DFT results

Compound  Symmetry  Case  Theory  Remark  Result
amorphous SiO2 after drying, with 1.4 free OH/nm² and exposed, strained Si centers  -  surface O atom (bonded to H and Si; donating an H bond to O; 0.8 Å below the adsorbate-free surface's top heavy atom) beside reacted HCOOH (split into CHO2 (on Si) and H (on O)), adsorbed at an areal density of 0.69/nm²  r2SCAN on r2SCAN+rVV10 geometries  one small patch, and a learned potential made the glass; the surface is metastable, as it has a lower form; other products may be lower  ground-state q_Bader(O) -1.49 e; Bader charge of O with the core hole (hole charge included) -0.85 e
hydroxylated m-HfO2(-111) with terminal and bridging OH coverages of 2.3 and 2.3 nm⁻²  -  O atom (bonded to C, and to Hf of the surface; O-C 1.18 Å, O-surface Hf 2.43 Å) of intact adsorbed CoCp(CO)2, adsorbed at an areal density of 0.76/nm²  r2SCAN on r2SCAN+rVV10 geometries  a bond of the surface opens; less sure, as electrons probably drifted into a level that the hole pulls down  Bader charge of O with the core hole (hole charge included) -0.75 e; adsorbate's uptake of Bader electrons in response to core ionisation (overstates the charge transfer) 0.22
bare α-Al2O3(0001)  -  surface O atom (bonded to 3 Al, and to Si of the adsorbate; 0.1 Å above the adsorbate-free surface's top heavy atom) beside the adsorbed product of the step SiMe3(NMe2) → SiMe3* + NMe2*, coverage 0.73 per nm²  r2SCAN on r2SCAN+rVV10 geometries  the product may have lower forms  ground-state q_Bader(O) -1.68 e; Bader charge of O with the core hole (hole charge included) -0.98 e
β-gallia  -  O_i–O_i complex, defect charge 0, O site with CN = 3, host d(O–Ga) = 1.84–1.94 Å  r2SCAN  -  average net Bader charge of 2 oxygen atoms at a distance of 1.4 Å from the defect centre -0.66 e; Bader charge of one Ga atom 2.0 Å from the defect center 1.95 e; partial charge q from Bader analysis of one O atom 2.1 Å away from the defect center, the lower in signed value of 2 types there -1.27 e; q_Bader(O) at 2.1 Å from the defect centre (mean of 2 atoms, higher-valued of 2 distinct sets there) -0.76 e; average net Bader charge of 2 gallium atoms at a distance of 2.4 Å from the defect centre 1.94 e; average net Bader charge of 2 oxygen atoms at a distance of 3.1 Å from the defect centre -1.31 e
amorphous HfO2 and amorphous SiO2 between TiN(001) electrodes with 1.7 more O per nm²  -  O atom (bonded to 2 Si at 1.59 to 1.64 Å with an angle of 143°; 3.4 Å into the amorphous SiO2 from the electrode's outer plane) in a stack  r2SCAN  one small model of the interface  q_Bader(O) in the ground state -1.68 e; electron gain Δn at the core-hole site (bands within ~1 eV of EF) 0.00
Ir(111), with a quarter layer of O in fcc hollows (2×2)  -  O atom (bonded to H and C, and to Ir of the surface; donating an H bond to O) of intact adsorbed EtOH, coverage 0.98 per nm²  r2SCAN on r2SCAN+rVV10 geometries  -  ground-state q_Bader(O) -1.15 e; Bader charge of O with the core hole (hole charge included) -0.77 e; adsorbate's uptake of Bader electrons in response to core ionisation (overstates the charge transfer) 0.33
monoclinic ZrO2  P21/c  Ga on Zr's site, charge -1  r2SCAN  -  Bader charge of one O atom 1.9 Å from the defect center -1.29 e; average net Bader charge of 2 oxygen atoms at a distance of 2.0 Å from the defect centre -1.30 e; average net Bader charge of 2 oxygen atoms at a distance of 2.1 Å from the defect centre -1.35 e; Bader charge of one O atom 2.2 Å from the defect center -1.34 e; Bader charge of one O atom 2.7 Å from the defect center -1.31 e; Bader charge of one Zr atom 3.2 Å from the defect center 2.66 e
Mo(110) slab with a p(2×1) array of O adatoms in threefold-coordinated hollows (½ monolayer)  -  O atom (in CO; bonded to C) of reacted Mo(CO)6 (split into C5MoO5 (on Mo and O) and CO (on Mo)), adsorbed at an areal density of 0.89/nm²  r2SCAN on r2SCAN+rVV10 geometries  other products may be lower  ground-state q_Bader(O) -1.11 e; Bader charge of O with the core hole (hole charge included) -0.73 e; adsorbate's uptake of Bader electrons in response to core ionisation (overstates the charge transfer) 1.02
wurtzite zinc(II) oxide  P63mc  Sn_Zn–Al_Zn complex, in the q = +1 charge state  r2SCAN  -  Bader charge of one O atom 1.2 Å from the defect center -1.44 e; Bader charge of one O atom 2.0 Å from the defect center -1.45 e; average net Bader charge of 2 oxygen atoms at a distance of 2.7 Å from the defect centre -1.28 e; Bader charge of one Zn atom 2.7 Å from the defect center 1.26 e; average net Bader charge of 2 zinc atoms at a distance of 2.9 Å from the defect centre 1.27 e; average net Bader charge of 2 oxygen atoms at a distance of 3.0 Å from the defect centre -1.44 e